wurtzite GaN, iron interstitial, charge +2, spin 2, about Cs symmetry, nucleus: Ga with 4 N at 1.93 to 1.98 Å, 4.06 Å from the atom with the most spin, mean of 2 alike
functional: PBEsol on HSE06 geometries
quadrupole coupling eQVzz/h of ⁶⁹Ga: 17.1 MHz
net spin on the atom (in its Voronoi cell): 0.016 electrons

monoclinic Ga$_{2}$O$_{3}$, pair made of a hydrogen interstitial and nitrogen on the oxygen site, charge +1, spin 1/2, on the O site with 3 Ga at a mean 1.87 Å, about C1 symmetry, nucleus: Ga with 3 O at 1.83 to 1.87 Å and 1 N at 1.89 Å, 1.89 Å from the atom with the most spin
functional: PBEsol on HSE06 geometries
remark: this charge is never the stable one
quadrupole coupling eQVzz/h of ⁶⁹Ga: 15.4 MHz
net spin on the atom (in its Voronoi cell): 0.000 electrons

InGaZnO4 [P2/m], Co on Ga's site, Ga and Zn ordered in rows, charge 0, spin 2, about Cs symmetry, nucleus: Ga with 5 O at 1.88 to 2.10 Å, 3.08 Å from the atom with the most spin
functional: DD-PBE0 on HSE06 geometries
quadrupole coupling eQVzz/h of ⁶⁹Ga: 6.12 MHz
net spin on the atom (in its Voronoi cell): -0.002 electrons